Computed values

Formula & Case & Method & Remark & log10 θ_mol,eq (fractional, non-reactive) at 250 °C \\
\hline
amorphous MoO3 with an OH density of 4.1 nm⁻², as a model of native Mo oxide & HfI4 adsorbed, surface cell area 1.46 nm², p = 10 Pa & transition-state theory on optB88-vdW//r2SCAN+rVV10 & not checked against measurements; includes a rearrangement of the surface; one patch of a glass that a learned potential made & -0.7 \\